Relaxed structures from a DFT study of Bi on Sb's site in Al2SbAs (P-4m2)

They can include metastable forms and reference structures, such as a clean host or a free molecule. Learned potentials proposed many of the starting structures, and made any amorphous part.

A periodic cell (Al24As12BiSb11), relaxed in r2SCAN+rVV10:
48
Lattice="-4.1789 -8.3578 -5.9181 4.1789 -8.3578 5.9181 -8.3578 4.1789 5.9181" pbc="T T T"
As -6.27 -6.262 -2.949
Al -2.088 -12.543 -1.599
Al -6.263 -8.358 -1.602
Al -2.085 -8.356 -1.604
Al -6.264 -4.172 -1.596
Al -2.082 -4.17 -1.596
Sb -4.176 -12.539 0.002
Sb 0.001 -12.534 0
Sb -8.35 -8.36 0
Sb -4.172 -8.352 -0.003
Bi -12.532 -4.179 0
Sb -8.346 -4.174 0.005
Sb -4.172 -4.179 0.002
Al 0.005 -14.592 1.628
Al -4.174 -10.443 1.586
Al -0.003 -10.446 1.586
Al -8.355 -6.269 1.591
Al -4.179 -6.268 1.596
Al -0.007 -6.268 1.585
Al -8.357 -2.084 1.596
Al -4.177 -2.089 1.593
Al 0.002 -2.124 1.631
As -6.26 -10.439 2.946
As -2.088 -10.448 2.955
As -10.433 -6.274 2.969
As -6.267 -6.27 2.957
As -2.089 -6.269 2.959
As -10.435 -2.08 2.97
As -6.264 -2.088 2.957
As -2.096 -2.097 2.97
Al -6.226 -12.537 4.281
Al -6.266 -8.358 4.317
Al -2.093 -8.359 4.314
Al 2.056 -8.359 4.28
Al -6.269 -4.178 4.313
Al -2.091 -4.185 4.324
Al -6.26 0.001 4.316
Sb -4.177 -8.357 5.918
Sb -0.004 -8.359 5.916
Sb -8.355 -4.179 5.916
Sb -4.181 -4.178 5.919
Sb -8.348 0 5.917
Al -4.179 -6.268 7.51
Al 0.008 -6.272 7.506
Al -4.179 -2.09 7.512
As -6.272 -6.276 8.862
As -2.08 -6.277 8.863
As -6.275 -2.085 8.863

A periodic cell (Al24As12BiSb11, charge +2), relaxed in r2SCAN+rVV10:
48
Lattice="-4.1789 -8.3578 -5.9181 4.1789 -8.3578 5.9181 -8.3578 4.1789 5.9181" pbc="T T T"
As -6.284 -6.265 -2.939
Al -2.106 -12.551 -1.601
Al -6.263 -8.357 -1.589
Al -2.094 -8.352 -1.594
Al -6.265 -4.171 -1.589
Al -2.102 -4.165 -1.598
Sb -4.173 -8.353 -0.009
Sb -8.349 -4.176 0.002
Sb -4.176 -4.181 -0.006
Al -0.012 -10.46 1.625
Al -4.168 -10.441 1.599
Al -8.346 -6.271 1.606
Al -4.178 -6.267 1.611
Al -0.013 -6.256 1.626
Al -8.348 -2.082 1.604
Al -4.18 -2.09 1.606
Al 0.006 -14.594 1.709
Al 0.005 -2.119 1.709
As -6.258 -10.437 2.934
As -2.094 -10.452 2.959
As -10.42 -6.269 2.976
As -6.268 -6.269 2.954
As -2.095 -6.268 2.96
As -10.42 -2.083 2.975
As -6.267 -2.088 2.952
As -2.108 -2.092 2.979
Al -6.193 -12.537 4.256
Al -6.246 -8.358 4.3
Al -2.095 -8.36 4.312
Al 2.021 -8.363 4.257
Al -6.254 -4.177 4.3
Al -2.096 -4.187 4.327
Al -6.242 0.002 4.298
Sb -8.353 -8.389 5.88
Sb -4.179 -8.357 5.909
Sb -0.01 -8.362 5.902
Sb -8.349 -4.18 5.891
Sb -4.185 -4.18 5.912
Sb -0.004 -4.176 5.907
Sb -8.346 0.031 5.881
Sb -4.176 0.001 5.911
Al -4.173 -6.267 7.518
Al 0.012 -6.274 7.512
Al -4.17 -2.091 7.519
As -6.27 -6.285 8.847
As -6.271 -2.078 8.848
As -2.078 -6.278 8.85
Bi -4.177 -4.175 11.775

A periodic cell (Al24As12BiSb11, charge +1, atomic moments summing to 0.6 μB), relaxed in r2SCAN+rVV10:
48
Lattice="-4.1789 -8.3578 -5.9181 4.1789 -8.3578 5.9181 -8.3578 4.1789 5.9181" pbc="T T T"
As -6.28 -6.264 -2.942
Al -2.102 -12.547 -1.598
Al -6.263 -8.357 -1.592
Al -2.093 -8.354 -1.597
Al -6.264 -4.171 -1.59
Al -2.097 -4.17 -1.596
Sb -8.353 -8.357 -0.001
Sb -4.172 -8.353 -0.004
Sb -8.347 -4.176 0.007
Sb -4.174 -4.179 0
Al -0.009 -10.453 1.614
Al -4.171 -10.441 1.589
Al -8.35 -6.271 1.595
Al -4.179 -6.267 1.599
Al -0.011 -6.263 1.615
Al -8.35 -2.082 1.595
Al -4.178 -2.09 1.596
Al 0.005 -14.591 1.68
Al 0.003 -2.125 1.679
As -6.26 -10.437 2.938
As -2.093 -10.45 2.959
As -10.425 -6.272 2.973
As -6.268 -6.268 2.955
As -2.095 -6.268 2.96
As -10.423 -2.083 2.973
As -6.266 -2.088 2.954
As -2.103 -2.094 2.976
Al -6.201 -12.536 4.264
Al -6.251 -8.357 4.304
Al -2.094 -8.359 4.315
Al 2.029 -8.361 4.266
Al -6.256 -4.177 4.304
Al -2.095 -4.187 4.327
Al -6.246 0.002 4.304
Sb -8.352 -8.372 5.894
Sb -4.178 -8.356 5.915
Sb -0.008 -8.362 5.911
Sb -8.35 -4.179 5.901
Sb -4.183 -4.18 5.92
Sb -0.002 -4.177 5.915
Sb -8.347 0.012 5.896
Al -4.175 -6.268 7.511
Al 0.009 -6.272 7.504
Al -4.174 -2.09 7.511
As -6.27 -6.283 8.855
As -2.079 -6.277 8.855
As -6.271 -2.08 8.855
Bi -4.175 -4.177 11.797

A periodic cell (Al48As24BiSb23, charge +1, atomic moments summing to 0.5 μB), relaxed in r2SCAN+rVV10:
96
Lattice="0 8.3578 11.8363 8.3578 -12.5367 0 8.3578 12.5367 0" pbc="T T T"
Al 8.361 -10.408 1.639
Al 8.361 -6.27 1.599
Al 4.183 -2.091 1.594
Al 8.362 -2.089 1.598
Al 12.54 -2.092 1.594
Al 4.183 2.09 1.593
Al 8.362 2.089 1.594
Al 12.54 2.088 1.592
Al 4.183 6.266 1.593
Al 8.361 6.265 1.597
Al 12.54 6.265 1.592
Al 8.362 10.407 1.642
As 6.269 -6.269 2.953
As 10.45 -6.269 2.953
As 6.27 -2.09 2.954
As 10.45 -2.09 2.954
As 2.099 2.098 2.966
As 6.272 2.089 2.951
As 10.448 2.088 2.951
As 14.62 2.097 2.967
As 6.27 6.266 2.952
As 10.448 6.265 2.952
As 6.262 10.441 2.97
As 10.458 10.441 2.97
Al 6.267 -4.181 4.316
Al 10.449 -4.18 4.316
Al 2.09 0.001 4.324
Al 6.267 -0.001 4.315
Al 10.449 -0.001 4.316
Al 14.626 0.001 4.323
Al 2.094 4.187 4.327
Al 6.27 4.175 4.315
Al 10.445 4.175 4.316
Al 14.622 4.186 4.327
Al 6.265 8.347 4.326
Al 10.45 8.346 4.326
Sb 8.357 -8.357 5.912
Sb 8.357 -4.179 5.907
Sb 4.178 0.007 5.912
Sb 8.356 0.002 5.905
Sb 12.536 0.005 5.911
Sb 4.184 4.18 5.913
Sb 8.356 4.18 5.911
Sb 12.529 4.178 5.913
Sb 4.175 8.356 5.913
Sb 8.356 8.358 5.914
Sb 12.537 8.355 5.912
Sb 8.357 12.539 5.914
Al 8.361 -6.268 7.512
Al 8.361 -2.089 7.507
Al 4.186 2.091 7.516
Al 8.362 2.087 7.512
Al 12.539 2.089 7.516
Al 4.191 6.265 7.51
Al 8.361 6.266 7.517
Al 12.532 6.263 7.509
Al 8.361 10.447 7.516
Al 12.534 10.449 7.503
Al 4.187 10.45 7.505
Al 8.362 14.629 7.516
As 6.264 -2.082 8.857
As 10.454 -2.083 8.859
As 6.273 2.09 8.874
As 10.448 2.089 8.873
As 2.098 6.258 8.86
As 6.272 6.267 8.875
As 10.448 6.267 8.875
As 14.62 6.257 8.859
As 6.27 10.447 8.871
As 10.449 10.447 8.871
As 6.27 14.627 8.873
As 10.45 14.627 8.873
Al 6.264 -0.004 10.235
Al 10.452 -0.003 10.236
Al 2.095 4.178 10.237
Al 6.268 4.177 10.238
Al 10.448 4.176 10.238
Al 14.622 4.178 10.238
Al 2.134 8.356 10.2
Al 6.27 8.357 10.235
Al 10.444 8.357 10.235
Al 14.58 8.355 10.198
Al 6.267 12.536 10.234
Al 10.449 12.535 10.234
Bi 8.355 -4.178 11.824
Sb 8.356 0.002 11.824
Sb 4.179 4.179 11.834
Sb 8.357 4.178 11.831
Sb 12.534 4.179 11.833
Sb 4.187 8.358 11.833
Sb 8.356 8.359 11.826
Sb 12.526 8.356 11.832
Sb 4.179 12.536 11.83
Sb 8.357 12.537 11.824
Sb 12.534 12.534 11.83
Sb 8.357 16.715 11.826

A periodic cell (Al48As24BiSb23), relaxed in r2SCAN+rVV10:
96
Lattice="0 8.3578 11.8363 8.3578 -12.5367 0 8.3578 12.5367 0" pbc="T T T"
Sb 4.18 -4.179 0.001
Sb 8.359 -4.172 0.002
Sb 12.539 -4.179 0
Bi 0.003 -0.001 0.001
Sb 4.187 0.001 0.001
Sb 12.539 4.178 -0.001
Sb 8.361 8.346 0
Al 8.359 -10.404 1.628
Al 8.359 -6.26 1.596
Al 4.181 -2.09 1.597
Al 8.359 -2.085 1.599
Al 12.538 -2.09 1.597
Al 4.181 2.092 1.595
Al 8.359 2.086 1.595
Al 12.538 2.089 1.594
Al 4.18 6.268 1.596
Al 8.359 6.26 1.595
Al 12.537 6.268 1.597
Al 8.359 10.406 1.632
As 6.269 -6.265 2.958
As 10.449 -6.264 2.959
As 6.269 -2.088 2.961
As 10.449 -2.088 2.961
As 2.098 2.099 2.969
As 6.271 2.089 2.957
As 10.448 2.09 2.957
As 14.62 2.101 2.969
As 6.269 6.264 2.958
As 10.447 6.265 2.959
As 6.261 10.44 2.973
As 10.457 10.44 2.972
Al 6.269 -4.177 4.323
Al 10.448 -4.177 4.323
Al 2.088 0.003 4.321
Al 6.268 0.002 4.322
Al 10.449 0.002 4.321
Al 14.629 0.004 4.321
Al 2.093 4.187 4.327
Al 6.27 4.176 4.321
Al 10.447 4.177 4.321
Al 14.626 4.188 4.328
Al 6.267 8.35 4.328
Al 10.45 8.351 4.329
Sb 8.359 -4.178 5.92
Sb 4.177 0.004 5.914
Sb 8.36 0.003 5.915
Sb 12.54 0.003 5.914
Sb 0.002 4.18 5.919
Sb 4.183 4.178 5.918
Sb 8.359 4.178 5.917
Sb 12.536 4.177 5.917
Sb 4.179 8.354 5.919
Sb 8.359 8.357 5.921
Sb 12.54 8.355 5.919
Sb 8.36 12.541 5.918
Al 8.359 -6.269 7.514
Al 8.359 -2.086 7.511
Al 4.182 2.09 7.515
Al 8.36 2.09 7.514
Al 12.538 2.089 7.515
Al 4.186 6.265 7.513
Al 8.36 6.267 7.515
Al 12.532 6.264 7.511
Al 8.359 10.45 7.513
Al 4.186 10.451 7.507
Al 12.532 10.451 7.506
Al 8.359 14.63 7.515
As 6.263 -2.08 8.865
As 10.455 -2.08 8.865
As 6.27 2.093 8.877
As 10.448 2.092 8.877
As 2.096 6.258 8.867
As 6.272 6.269 8.878
As 10.447 6.268 8.879
As 14.62 6.259 8.867
As 6.271 10.448 8.875
As 10.447 10.449 8.875
As 6.269 14.627 8.877
As 10.449 14.626 8.876
Al 6.268 0.002 10.238
Al 10.449 0.002 10.239
Al 2.091 4.177 10.241
Al 6.269 4.181 10.242
Al 10.447 4.18 10.242
Al 14.628 4.178 10.242
Al 2.129 8.358 10.205
Al 6.271 8.359 10.24
Al 10.444 8.36 10.239
Al 14.59 8.358 10.205
Al 6.269 12.537 10.238
Al 10.449 12.537 10.239
Sb 8.358 0.012 11.833
Sb 8.359 8.357 11.834
Sb 12.531 8.355 11.834
Sb 4.181 12.537 11.834
Sb 8.359 12.53 11.834

A periodic cell (Al24As12BiSb11, charge +1, net moment 1 μB), relaxed in HSE06:
48
Lattice="-4.1789 -8.3578 -5.9181 4.1789 -8.3578 5.9181 -8.3578 4.1789 5.9181" pbc="T T T"
As -6.289 -6.266 -2.937
Al -2.117 -12.548 -1.595
Al -6.264 -8.357 -1.58
Al -2.105 -8.355 -1.589
Al -6.262 -4.172 -1.583
Al -2.113 -4.168 -1.593
Sb -8.351 -8.357 0.004
Sb -4.177 -8.352 0.004
Sb -8.343 -4.175 0.009
Sb -4.179 -4.18 0.009
Al -0.011 -10.456 1.625
Al -4.172 -10.442 1.578
Al -8.346 -6.269 1.581
Al -4.181 -6.268 1.59
Al -0.013 -6.258 1.624
Al -8.346 -2.083 1.581
Al -4.181 -2.089 1.585
Al 0 -14.594 1.7
Al -0.002 -2.121 1.701
As -6.26 -10.438 2.936
As -2.098 -10.451 2.962
As -10.418 -6.27 2.974
As -6.268 -6.269 2.954
As -2.099 -6.267 2.963
As -10.417 -2.085 2.975
As -6.266 -2.089 2.953
As -2.113 -2.092 2.983
Al -6.184 -12.536 4.26
Al -6.236 -8.359 4.301
Al -2.094 -8.359 4.321
Al 2.014 -8.362 4.272
Al -6.244 -4.178 4.304
Al -2.093 -4.187 4.335
Al -6.229 0.003 4.3
Sb -8.351 -8.383 5.88
Sb -4.175 -8.358 5.917
Sb -0.015 -8.36 5.917
Sb -8.348 -4.179 5.892
Sb -4.18 -4.179 5.92
Sb -0.006 -4.178 5.922
Sb -8.344 0.026 5.88
Al -4.171 -6.267 7.493
Al 0.006 -6.271 7.494
Al -4.171 -2.091 7.495
As -6.261 -6.282 8.855
As -2.08 -6.276 8.854
As -6.264 -2.082 8.856
Bi -4.17 -4.178 11.773

A periodic cell (Al24As12BiSb11), relaxed in HSE06:
48
Lattice="-4.1789 -8.3578 -5.9181 4.1789 -8.3578 5.9181 -8.3578 4.1789 5.9181" pbc="T T T"
As -6.271 -6.262 -2.949
Al -2.087 -12.543 -1.59
Al -6.264 -8.357 -1.591
Al -2.084 -8.355 -1.594
Al -6.264 -4.172 -1.586
Al -2.081 -4.171 -1.587
Sb -4.175 -12.539 0
Sb -8.353 -8.36 -0.001
Sb -4.172 -8.353 -0.005
Bi -12.532 -4.18 0
Sb -8.347 -4.174 0.006
Sb -4.171 -4.178 0.001
Al 0.004 -14.591 1.619
Al -4.173 -10.443 1.576
Al -0.004 -10.447 1.577
Al -8.355 -6.27 1.583
Al -4.178 -6.268 1.585
Al -0.008 -6.267 1.575
Al -8.357 -2.084 1.587
Al -4.176 -2.089 1.583
Al 0.002 -2.125 1.622
As -6.259 -10.439 2.946
As -2.087 -10.447 2.957
As -10.434 -6.274 2.97
As -6.266 -6.269 2.957
As -2.089 -6.269 2.96
As -10.435 -2.08 2.97
As -6.264 -2.088 2.957
As -2.096 -2.096 2.971
Al -6.225 -12.537 4.291
Al -6.267 -8.358 4.326
Al -2.094 -8.359 4.325
Al 2.057 -8.358 4.29
Al -6.268 -4.178 4.323
Al -2.091 -4.185 4.334
Al -6.26 0.001 4.325
Sb -8.356 -8.355 5.917
Sb -4.179 -8.357 5.918
Sb -0.004 -8.359 5.914
Sb -8.355 -4.18 5.916
Sb -4.181 -4.179 5.92
Sb -8.348 0 5.916
Al -4.179 -6.268 7.502
Al 0.009 -6.272 7.495
Al -4.18 -2.09 7.503
As -6.273 -6.276 8.863
As -2.078 -6.277 8.863
As -6.275 -2.085 8.863

A periodic cell (Al24As12BiSb11, charge +2), relaxed in HSE06:
48
Lattice="-4.1789 -8.3578 -5.9181 4.1789 -8.3578 5.9181 -8.3578 4.1789 5.9181" pbc="T T T"
As -6.298 -6.269 -2.924
Al -2.125 -12.556 -1.598
Al -6.269 -8.355 -1.562
Al -2.108 -8.352 -1.58
Al -6.264 -4.169 -1.572
Al -2.122 -4.161 -1.594
Sb -8.361 -8.355 0.008
Sb -4.174 -8.351 0.002
Sb -8.348 -4.176 0.014
Sb -4.176 -4.18 0.006
Al -0.017 -10.466 1.647
Al -4.164 -10.443 1.573
Al -8.343 -6.27 1.587
Al -4.18 -6.267 1.591
Al -0.02 -6.248 1.648
Al -8.342 -2.079 1.582
Al -4.183 -2.088 1.583
Al -0.001 -14.597 1.764
Al -0.005 -2.119 1.766
As -6.254 -10.44 2.924
As -2.099 -10.455 2.965
As -10.412 -6.266 2.984
As -6.267 -6.27 2.953
As -2.103 -6.264 2.965
As -10.408 -2.087 2.983
As -6.266 -2.087 2.951
As -2.124 -2.086 2.995
Al -6.159 -12.538 4.239
Al -6.223 -8.364 4.288
Al -2.094 -8.359 4.322
Al 1.992 -8.365 4.252
Al -6.237 -4.178 4.295
Al -2.097 -4.189 4.343
Al -6.218 0.008 4.287
Sb -8.349 -8.423 5.854
Sb -4.177 -8.358 5.913
Sb -0.012 -8.362 5.908
Sb -8.344 -4.18 5.877
Sb -4.187 -4.179 5.919
Sb -0.003 -4.176 5.913
Sb -8.342 0.067 5.856
Al -4.169 -6.268 7.491
Al 0.012 -6.272 7.485
Al -4.169 -2.093 7.496
As -6.265 -6.289 8.843
As -2.074 -6.277 8.84
As -6.268 -2.078 8.844
Bi -4.171 -4.176 11.729

A periodic cell (Al24As12BiSb11, charge +1, net moment 1 μB), relaxed in DD-RSH-CAM:
48
Lattice="-4.1789 -8.3578 -5.9181 4.1789 -8.3578 5.9181 -8.3578 4.1789 5.9181" pbc="T T T"
As -6.287 -6.266 -2.937
Al -2.115 -12.548 -1.596
Al -6.264 -8.357 -1.582
Al -2.103 -8.355 -1.591
Al -6.263 -4.172 -1.584
Al -2.11 -4.168 -1.593
Sb -8.351 -8.357 0.003
Sb -4.176 -8.352 0.003
Sb -8.344 -4.175 0.009
Sb -4.178 -4.18 0.007
Al -0.01 -10.456 1.624
Al -4.172 -10.442 1.58
Al -8.347 -6.269 1.584
Al -4.181 -6.267 1.591
Al -0.012 -6.259 1.623
Al -8.347 -2.083 1.584
Al -4.181 -2.089 1.587
Al 0.001 -14.594 1.697
Al -0.002 -2.121 1.698
As -6.26 -10.438 2.936
As -2.098 -10.451 2.962
As -10.419 -6.271 2.974
As -6.268 -6.269 2.954
As -2.099 -6.267 2.963
As -10.418 -2.085 2.975
As -6.266 -2.089 2.953
As -2.111 -2.092 2.983
Al -6.187 -12.536 4.261
Al -6.239 -8.359 4.301
Al -2.095 -8.359 4.32
Al 2.018 -8.362 4.271
Al -6.245 -4.178 4.303
Al -2.094 -4.187 4.334
Al -6.232 0.003 4.3
Sb -8.352 -8.381 5.882
Sb -4.176 -8.357 5.917
Sb -0.013 -8.361 5.915
Sb -8.348 -4.179 5.892
Sb -4.181 -4.179 5.92
Sb -0.005 -4.178 5.921
Sb -8.344 0.025 5.882
Al -4.171 -6.267 7.496
Al 0.007 -6.271 7.495
Al -4.172 -2.091 7.498
As -6.262 -6.282 8.856
As -2.08 -6.276 8.854
As -6.265 -2.082 8.856
Bi -4.171 -4.178 11.777

A periodic cell (Al24As12BiSb11), relaxed in DD-RSH-CAM:
48
Lattice="-4.1789 -8.3578 -5.9181 4.1789 -8.3578 5.9181 -8.3578 4.1789 5.9181" pbc="T T T"
As -6.271 -6.262 -2.949
Al -2.087 -12.543 -1.591
Al -6.264 -8.357 -1.593
Al -2.084 -8.356 -1.596
Al -6.263 -4.172 -1.588
Al -2.081 -4.171 -1.588
Sb -4.175 -12.539 0
Sb -8.352 -8.36 -0.001
Sb -4.172 -8.353 -0.005
Bi -12.532 -4.18 0
Sb -8.347 -4.174 0.006
Sb -4.171 -4.178 0.001
Al 0.004 -14.591 1.62
Al -4.173 -10.443 1.578
Al -0.004 -10.447 1.578
Al -8.356 -6.27 1.584
Al -4.178 -6.268 1.587
Al -0.008 -6.267 1.577
Al -8.357 -2.084 1.589
Al -4.176 -2.089 1.585
Al 0.001 -2.125 1.624
As -6.259 -10.439 2.946
As -2.088 -10.447 2.957
As -10.434 -6.274 2.97
As -6.266 -6.269 2.958
As -2.089 -6.269 2.96
As -10.435 -2.08 2.97
As -6.264 -2.088 2.957
As -2.096 -2.097 2.971
Al -6.225 -12.537 4.29
Al -6.267 -8.358 4.324
Al -2.094 -8.359 4.323
Al 2.057 -8.359 4.288
Al -6.268 -4.178 4.321
Al -2.091 -4.185 4.332
Al -6.26 0.001 4.323
Sb -8.356 -8.355 5.918
Sb -4.179 -8.357 5.918
Sb -0.004 -8.359 5.914
Sb -8.355 -4.18 5.916
Sb -4.181 -4.179 5.92
Sb -8.348 0 5.916
Al -4.179 -6.268 7.504
Al 0.009 -6.272 7.497
Al -4.18 -2.09 7.504
As -6.273 -6.276 8.863
As -2.078 -6.277 8.863
As -6.275 -2.085 8.863

A periodic cell (Al24As12BiSb11, charge +2), relaxed in DD-RSH-CAM:
48
Lattice="-4.1789 -8.3578 -5.9181 4.1789 -8.3578 5.9181 -8.3578 4.1789 5.9181" pbc="T T T"
As -6.299 -6.269 -2.925
Al -2.127 -12.553 -1.599
Al -6.267 -8.356 -1.566
Al -2.112 -8.353 -1.583
Al -6.264 -4.17 -1.575
Al -2.124 -4.164 -1.595
Sb -8.359 -8.355 0.006
Sb -4.175 -8.352 0.002
Sb -8.347 -4.176 0.013
Sb -4.178 -4.18 0.004
Al -4.165 -10.443 1.577
Al -8.342 -6.27 1.59
Al -4.179 -6.266 1.592
Al -8.342 -2.08 1.586
Al -4.182 -2.088 1.586
Al -0.016 -10.463 1.652
Al -0.019 -6.251 1.653
Al -0.003 -14.595 1.759
Al -0.007 -2.12 1.76
As -6.255 -10.44 2.925
As -2.101 -10.454 2.966
As -10.412 -6.267 2.98
As -6.267 -6.269 2.951
As -2.104 -6.265 2.966
As -10.408 -2.087 2.98
As -6.266 -2.087 2.95
As -2.124 -2.087 2.994
Al -6.162 -12.537 4.242
Al -6.222 -8.363 4.287
Al -2.094 -8.36 4.32
Al 1.995 -8.365 4.255
Al -6.234 -4.178 4.293
Al -2.097 -4.189 4.34
Al -6.217 0.006 4.285
Sb -8.348 -8.411 5.853
Sb -4.177 -8.358 5.914
Sb -0.013 -8.362 5.908
Sb -8.344 -4.18 5.872
Sb -4.186 -4.179 5.92
Sb -0.006 -4.176 5.913
Sb -8.342 0.055 5.855
Al -4.168 -6.267 7.495
Al 0.011 -6.271 7.489
Al -4.168 -2.092 7.499
As -6.261 -6.289 8.844
As -2.076 -6.276 8.842
As -6.263 -2.079 8.846
Bi -4.171 -4.176 11.734
